Compound  Symmetry  System  Theory  Lowest optical phonon at the zone centre (negative if imaginary) [cm⁻¹]  Mean lattice thermal conductivity at 300 K [W/(m K)]  Lattice thermal conductivity across the c axis at 300 K [W/(m K)]  Lattice thermal conductivity along the c axis at 300 K [W/(m K)]  Mean lattice thermal conductivity at 300 K with a single isotope of each element [W/(m K)]
magnesium boron nitride  P6₃/m  at 9 GPa  PBEsol  248.2  23.23  22.48  24.73  24.18